## α-cristobalite SiO$_2$(101) slab with single (Q3) silanols at a coverage of 4.9 nm⁻², N atom (in C6H20HfN3O3Zr; bonded to 2 C and Zr; one of 3 alike) of the adsorbed product of the step Hf-O-H* + Zr(NMe2)4 → Hf-O-Zr(NMe2)3* + HNMe2 (earlier: HfCl4 binds at O-H and loses Cl as HCl, then H2O replaces the grafted group's Cl with OH, releasing HCl (three times)), coverage 0.61 per nm²
r2SCAN ΔSCF on r2SCAN+rVV10 geometries results
remark: not checked against measurements; the product may have lower forms
N 1s BE shift vs. N bonded to 2 C and Zr in TDMAZ vapor: 0.14 eV
N 1s initial-state CLS (vs. N bonded to 2 C and Zr in gas-phase TDMAZr): 0.74 eV
final-state (screening) part of the N 1s shift (relative to N bonded to 2 C and Zr in gaseous Zr(NMe2)4): -0.60 eV